Within vdW-DF-cx, Sr2LuNbO6 double perovskite (remark: doubtful: it includes the strain energy of another functional's geometry) is found to have a formation energy of -3.4 eV/atom.
The (110) surface plane of tetragonal Ta5Mo4Ni [P4/mmm] (4.5 Å film) was studied in GGA-PBEsol, where its surface energy equals 2.8 J/m2.
Within PET-OMat-S (machine-learned potential), LaNiCuGa [R3m] is found to have an elastic constant C44 of 18.09 GPa, a Poisson's ratio (Hill average) of 0.347, a longitudinal speed of sound in a polycrystal of 3.918 km/s, a transverse speed of sound in a polycrystal of 1.898 km/s and an elastic Debye temperature of 237.5 K.
Ge on the C site (Ge_{C}) in hexagonal CsPbCO3F [P-6m2] (1 in 6) was studied in HSE, where its lattice constant a equals 5.558 Å and its lattice constant c equals 4.972 Å.
A neutral Cu interstitial defect (Cu_{i}) in orthorhombic Sn3Ge2Si3 [Pmm2] (32-atom cell, from the pure elements) was studied in AM05 (remark: doubtful: it includes the strain energy of another functional's geometry), where its formation energy equals 1.5 eV.
A neutral Nb vacancy defect (Vac_{Nb}) (next to 4 C and 2 N) in orthorhombic ZrNbCN [Pmm2] (32-atom cell, from the pure elements) was studied in DFT-LDA (remark: doubtful: it includes the strain energy of another functional's geometry), where its formation energy equals 4.8 eV.
Within OFR2, H-phase Ti2AlN is found to have a density of states within about 0.4 eV of the Fermi level of 0.442 states/eV per atom.
trigonal K3H2Cl [P-3m1] was studied in HSE, where its shear modulus (Hill average) equals 9.69 GPa, its Young's modulus (Hill average) equals 23.76 GPa, its elastic constant C11 equals 26.11 GPa, its elastic constant C12 equals 8.54 GPa, its elastic constant C13 equals 8.59 GPa and its elastic constant C33 equals 26.63 GPa.
Within HSE, monoclinic In3Ga5P4As4 [Cm] is found to have a formation energy of -0.4 eV/atom.
Mg on the Au site (Mg_{Au}) in trigonal Ba3Au2Zn2As4 [P-3m1] (1 in 6) was studied in r2SCAN0 (remark: doubtful), where its net spin moment of the cell equals 0.000 μB and its largest spin moment on one atom equals 0.001 μB.
Li on the Ni site (Li_{Ni}) (site 3 of 4) in tetragonal Ti2Co3Ni4Al5 [P4mm] (12.5% Li) was studied in r²SCAN, where its density of states within about 0.4 eV of the Fermi level equals 0.621 states/eV per atom.
monoclinic Cu4Zn2Sn2CSe7 [Cm] (middle pair) was studied in r2SCAN+D3(BJ), where its interaction energy of the pair (negative for attraction) equals 0.127 eV.
Within PET-OMAD-S (machine-learned potential), neutral Cu on the Ta site (Cu_{Ta}) (14-fold site) in hexagonal Ta4Cu3 [P6/mmm] (28-atom cell, Cu-rich) is found to have a formation energy of 0.6 eV.
Within GGA-PBEsol, O substituting for N in Mn2PdN [C2/m] (1 in 8) is found to have a lattice constant a of 4.848 Å, a lattice constant b of 2.816 Å, a lattice constant c of 6.709 Å, a mean distance from the doped site to its 6 nearest neighbours of 2.054 Å and a change in volume per atom of 0.999 %.
α-NiS [P6_3/mmc] was studied in r²SCAN (remark: doubtful), where its mean Fermi velocity equals 3.511 10⁵ m/s.
Within GGA-PBEsol, Rh on the Zr site (Rh_{Zr}) in c-Zr3N4 [I-43d] (16.7% Rh) (remark: doubtful: the moment doesn't fit the electron count, so bands are partly filled on this k-mesh) is found to have a net spin moment of the cell of 0.894 μB and a largest spin moment on one atom of 0.328 μB.
Within r²SCAN, Sn on the Ga site (Sn_{Ga}) in monoclinic CuCd2GaS4 [Cm] (1 in 4) (remark: doubtful) is found to have a net spin moment of the cell of 0.341 μB and a largest spin moment on one atom of 0.059 μB.
Within GGA-PBEsol, monoclinic Ba2Ir2AlIn7 [P2/m] is found to have a formation energy of -0.4 eV/atom.
hexagonal URhIn [P-62m] was studied in HSE, where its magnetic moment equals 0.8 μB/atom.
Within HSE, Fe on the Ru site (Fe_{Ru}) in tetragonal Ti3MoRu2 [P4/mmm] (1 in 8) is found to have a density of states within about 0.4 eV of the Fermi level of 0.541 states/eV per atom.
The (001) surface plane of orthorhombic TaNiGe [Pnma] (14.2 Å film) was studied in r2SCAN+rVV10, where its density of states within about 0.2 eV of the Fermi level equals 0.710 states/eV per atom.
A neutral Xe interstitial defect (Xe_{i}) in rhombohedral Sr3Bi2 [R-3c] (30-atom cell, Bi-rich) was studied in r²SCAN, where its formation energy equals 1.5 eV.
Within HSE, the (010) surface plane of monoclinic LaY5Sb6 [C2/m] (13.1 Å film) is found to have a density of states within about 0.2 eV of the Fermi level of 0.158 states/eV per atom.
Sb on the Te site (Sb_{Te}) (site 2 of 2) in rhombohedral Pt3Se4Te2 [R3] (1 in 8) was studied in r2SCAN-L (remark: doubtful: it includes the strain energy of another functional's geometry), where its substitution energy equals 0.0 eV.